Simulation summary

Task: estimate the PET-OMat-S (machine-learned potential) result for cubic NiCuTe [F-43m] ((001) biaxial strain, ε = -3%).
Answer: strain energy 6.051 meV atom⁻¹ and average of the two in-plane principal stresses (tension taken as positive) -1.916 GPa